DFT-r2SCAN predicts that Si2CGe in R3m has a density of states at the Fermi level of 0.196 states/eV per atom and a mean Fermi velocity of 7.281 10⁵ m/s.

DFT-PBE gives Ni2GeSi in P2_1/m (remark: without LO-TO splitting) a highest zone-center phonon frequency of 372 cm-1.

DFT-HSE06 gives a neutral Si antisite on the C site (Si_C) (next to 2 C and 2 Si) in C3Si in P-4m2 (+1% biaxial strain in the (001) plane, 32-atom supercell) a theoretical widest gap near the Fermi level of 1.433 eV and a theoretical gap between filled and empty levels of 1.433 eV.

EAM (force field) predicts that MoAu5 in P-3m1 (remark: doubtful: the cell and its end members may not have kept one structure) has an energy of mixing from Mo and Au in the Im-3m structure of 97.69 meV/atom.

DFT (LDA) gives the (110) surface of ZnTe in F-43m (8.5 Å film) a surface energy of 0.43 J/m2. As measured, it has a surface energy of 0.56 J/m² ((110) face, fracture energy, fracture experiments).

DFT-PBE gives a 2D sheet of SnGeTeSe (remark: doubtful) an ionization energy of 4.17 eV.

DFT-PBEsol predicts that a neutral missing Ti atom (v_Ti) in TiTaC2 in R-3m (32-site supercell) has a mean outward shift of the defect site's first shell of neighbours of 0.052 Å and a largest shift of a host atom of 0.067 Å.

DFT-PBEsol gives the GeSiO4 (010) surface in Pmn2_1 (17.3 Å thin film) an ionization energy of 8.30 eV.

DFT-PBE gives the In2PSb (11-20) surface in R3m (6.7 Å thin film) an electron affinity of 4.41 eV.

HSE06@PBE gives the Mg4ZnS5 (100) surface in C2/m (10.6 Å thin film) an electron affinity of 3.40 eV.

PET-OMat-S (machine-learned potential) gives the NaYAgIn (110) surface in P4mm (10.3 Å thin film) a surface energy of 0.57 J/m2.

DFT-PBEsol predicts that Mn2Fe3 in C2/m has a volume of 10.7 Å³/atom.

MACE-MPA-0 (machine-learned potential) predicts that GaAlNAs in P3m1 has a formation energy of -0.34 eV/atom.

HSEsol predicts that a neutral missing Zn atom (v_Zn) (site 1 of 2) in MgZn3F8 in Immm (36-site supercell) has a theoretical widest gap near the Fermi level of 6.036 eV, a theoretical gap between filled and empty levels of 0.000 eV, a net spin moment of the cell of 2 μB and a largest spin moment on one atom of 0.368 μB.

DFT (LDA) predicts that Ga substituting for Pt (4-fold site) in Pt2HgSe3 in P-3m1 (1 in 12) has a density of states within about 0.4 eV of the Fermi level of 0.200 states/eV per atom.

DFT-PBEsol predicts that a neutral missing S atom (v_S) (site 2 of 3) in Cd2Zn2S3Se in P3m1 (32-site supercell) has a mean outward shift of the defect site's first shell of neighbours of -0.260 Å and a largest shift of a host atom of 0.486 Å.

DFT-PBEsol predicts that the MnPdTe2 (10-10) surface in P-3m1 (14.3 Å thin film) has a density of states within about 0.2 eV of the Fermi level of 0.514 states/eV per atom, a spin polarisation near the Fermi level of 16.76 % and a largest spin moment on one atom of 3.806 μB.

PET-OMAD-S (machine-learned potential) gives Cd4ZnS3Se2 in Imm2 a bulk modulus of 58 GPa.

r²SCAN+rVV10 gives a 2D sheet of MnFeP2Te6 in R3 (number of layers: 1) (remark: doubtful) a density of states at the Fermi level of 0.395 states/eV per atom, a spin polarisation near the Fermi level of -51.06 % and a largest spin moment on one atom of 3.691 μB.

DFT-PBEsol gives the (10-10) surface of C14 Laves phase NbFe2 in P63/mmc (8.1 Å film) a mean distance to the nearest neighbour of 2.441 Å and a shortest distance between two atoms of 2.258 Å.

DFT-r2SCAN predicts that a neutral missing Sb atom (v_Sb) (next to 6 In) in InSb (indium monoantimonide) in Cmcm (24-site supercell) has a density of states within about 0.4 eV of the Fermi level of 0.402 states/eV per atom.

revTPSS gives the (110) surface of InN (indium mononitride) in F-43m (5.4 Å thin film) (remark: doubtful: it includes the strain energy of another functional's geometry) a surface energy of 1.40 J/m2.

DFT (LDA) gives a sheet of 1T-TiSe2 in P-3m1 (5 layers) a cleavage energy of 0.33 J/m2.

DFT (LDA) gives a 2D sheet of HfSnS2Se2 in P2/m (3 monolayers) a work function of 6.13 eV.